According to transition-state theory with Eckart tunneling on PBE0-D3(BJ)//ωB97X-D3(BJ), the gas-phase silylation Ni(tmeda)Cl2 + SiH4 → Ni(tmeda)(SiH3)Cl + HCl (tmeda: tetramethylethylenediamine) (remark: not checked against measurements; needs a change of spin, so may be far slower) has a log10 of the rate constant in cm³ molecule⁻¹ s⁻¹ (100 °C, triplet path, high-pressure limit) of -32.3, a log10 of the rate constant in cm³ molecule⁻¹ s⁻¹ (200 °C, triplet path, high-pressure limit) of -28.3, a log10 of the rate constant in cm³ molecule⁻¹ s⁻¹ (300 °C, triplet path, high-pressure limit) of -25.6 and a log10 of the rate constant in cm³ molecule⁻¹ s⁻¹ (400 °C, triplet path, high-pressure limit) of -23.7.
At the r2SCAN+rVV10 level, the band of the O-H stretch of hydrogen-bonded OH bonded to Ga (one mode per cell) at the reacting site before the step O-HfCl3* + H2O → O-HfCl2(OH)* + HCl (earlier: HfCl4 binds at O-H and loses Cl as HCl) on amorphous InGaZnO₄ surface with 6.9 OH groups per nm² (supercell cross-section 1.2 nm²) (remark: one small patch, and a learned potential made the glass; other bonds also changed, which the equation doesn't show) shows a mean length of the stretching bonds of 0.970 Å, a Cartesian force constant between the bond's two atoms (along the bond) of 46.2 eV/Å² and a hydrogen-bond length from H to O of 2.08 Å.
At the r2SCAN level, an O atom (neighbours Zn at 2.09 Å (which has 4 O), In at 2.19 Å (5 O), In at 2.25 Å (5 O), In at 2.31 Å (4 O); 2.42 Å from the defect) at an O vacancy holding one H (charge -1; as H on metal; the missing O was bonded to 2 In and 2 Zn; nearest metals Zn at 1.8 Å, Zn at 1.9 Å, In at 2.1 Å, In at 2.6 Å and Zn at 3.7 Å) in non-crystalline In–Ga–Zn oxide with [In]:[Ga]:[Zn] = 3:1:1 (remark: such values missed their lab check; a learned potential made the glass; it may ionize in a larger cell; metals trap two of the electrons, and in HSE06 such forms are almost never as stable as charge +1) shows a quadrupole coupling C_Q of ¹⁷O of -1.15 MHz and a field-gradient asymmetry η of 0.72.
At the PBEsol level, the band of the symmetric C-H stretch of CH3 bonded to three Ru (one mode per cell) at the reacting site after the step SiMe3* → SiMe2* + Me* (earlier: SiMe3(NMe2) dissociates at its bond to NMe2) on Ru(0001) with no preadsorbed species (supercell cross-section 1.0 nm²) (remark: the product may have lower forms) shows a mean length of the stretching bonds of 1.133 Å.
According to r2SCAN+rVV10 with HSE06 band edges, Ge-site Ga (Ga_Ge) in ordered GeSe₀.₂₅S₀.₇₅ (space group P1̄, triclinic) (chemically ordered alloy, 2i site, 3 S neighbors, mean bond length 2.44 Å) (remark: this method missed its lab check on levels) has a zero phonon line (electron capture at charge 0) of 1.08 eV, a relaxation energy (electron capture at charge 0) of 0.30 eV, a mean phonon energy (electron capture at charge 0) of 27 meV, a lower bound on the Huang Rhys factor (electron capture at charge 0) of 11.2, a classical barrier to nonradiative capture (electron capture at charge 0) of 0.50 eV and an emission width at 300 K (electron capture at charge 0) of 0.31 eV.
According to RPBE on r2SCAN geometries, one impact of a neutral 25 eV Ar atom on pristine monoclinic HfO₂(1̄11) (incidence at 55° to the normal, projectile path 1.80 Å from Hf 1.2 Å under the surface top and 1.58 Å from O 0.4 Å under the surface top, 0 K slab, when the force on the projectile is greatest) (remark: not checked against measurements; one trajectory, not a mean) has a potential energy (relative to the slab at rest and the projectile far away) of 10.52 eV.
According to HISS, the vacancy-O pair (v_N–O_N) in beta-Si₃N₄ (N sites with 3 Si ligands, mean bond length 1.73 Å, and 3 Si ligands, mean bond length 1.74 Å, net spin moment 0 μB when the charge is 0 and 1 μB when it is -1, metastable geometry at charge 0) (remark: such values missed their lab check) has a relaxation energy (charge 0, from the geometry of charge -1) of 1.02 eV, a Huang Rhys factor (charge 0, from the geometry of charge -1) of 29, an effective phonon energy (charge 0, along the 0/-1 configuration coordinate) of 30 meV, a relaxation energy (charge -1, from the geometry of charge 0) of 1.36 eV, a Huang Rhys factor (charge -1, from the geometry of charge 0) of 35 and an effective phonon energy (charge -1, along the 0/-1 configuration coordinate) of 35 meV.
At the r2SCAN-D4/SMD//B3LYP-D4 level, the oxidation of the Si–Ge bond in the SiGe cluster model Si(GeH₃)(OH)F-GeH₃ by H₂O₂ in aqueous solution (3 extra explicit H2O, [etchant] = 1 M, multistep oxidation pathway) (remark: this method missed its lab check) shows a Gibbs energy of the reactant complex relative to the separated reactants (25 °C) of 17.7 kJ/mol, a Gibbs energy of the intermediate relative to the separated reactants (adduct, 25 °C) of 37.7 kJ/mol, a Gibbs energy of the second transition state relative to the separated reactants (Ge-O forms, Si-Ge breaks, O-O breaks and H transfer, 25 °C) of 31.4 kJ/mol and a Gibbs energy of the product complex relative to the separated reactants (25 °C) of -451.7 kJ/mol.
At the B3LYP-D4/C-PCM level, the second transition state in the aqueous oxidation of the Si-H bond of Si(SiH3)3-H (a cluster model of silicon) by HO2⁻ (4 further explicit waters, etchant at 1 mol/L, multistep oxidation; at this point: H-O forms, Si-H breaks and O-O breaks) shows a Si-H distance (bond to the leaving group) of 1.583 Å and a magnitude of the imaginary frequency of 669 cm-1.
According to r2SCAN, Be segregated at the Σ5 (310)[001] symmetric tilt grain boundary in bcc Mo (solute on the roomiest Mo site, 0.78 nm² of boundary per solute atom) (remark: this method missed its lab check) has a segregation energy from a substitutional site in bulk Mo (negative if bound) of 0.07 eV.
At the G0W0@ωB97X-D3(BJ)//ωB97X-D3(BJ) level, gaseous Fe(NO)2 (name: dinitrosyliron) (remark: not checked against measurements; spin-contaminated) shows a binding energy of occupied level 13 (counted from the highest, with levels of like energy grouped) of 17.1 eV, a binding energy of occupied level 14 (counted from the highest, with levels of like energy grouped) of 17.8 eV, a binding energy of occupied level 15 (counted from the highest, with levels of like energy grouped) of 20.5 eV, a binding energy of occupied level 16 (counted from the highest, with levels of like energy grouped) of 21.4 eV, a binding energy of occupied level 17 (counted from the highest, with levels of like energy grouped) of 22.5 eV and a binding energy of occupied level 18 (counted from the highest, with levels of like energy grouped) of 23.1 eV.
At the HSE06 ΔSCF on r2SCAN+rVV10 geometries level, an O atom (bonded to C, and to 2 Ga of the surface) of intact adsorbed acetic acid on clean (010) surface of β-Ga₂O₃ (surface coverage 0.73 nm⁻²) (remark: not checked against measurements; the surface is metastable, as it has a lower form; at best metastable, as a reacted form is lower; a bond of the surface opens) shows a core-level O 1s binding-energy shift (relative to O bonded to C in gaseous AcOH) of -0.91 eV.